Calculated properties

Task: estimate the PBE result for C54-titanium disilicide.
Answer: density of states within about 0.4 eV of the Fermi level 0.361 states/eV per atom

Task: estimate the PBE result for a neutral Fe-on-Sn antisite defect in Fe3Sn (Fm-3m) (32-atom supercell).
Answer: density of states within about 0.4 eV of the Fermi level 0.868 states/eV per atom, spin polarisation near the Fermi level -33.41 %, net spin moment of the cell 53.45 μB and largest spin moment on one atom 2.546 μB

Task: estimate the r2SCAN result for Heusler ScCu2In (Fm-3m).
Answer: density of states within about 0.4 eV of the Fermi level 0.332 states/eV per atom

Task: estimate the r2SCAN result for a neutral W vacancy in TaWS4 (P-6m2) (24-atom supercell).
Answer: density of states within about 0.4 eV of the Fermi level 0.607 states/eV per atom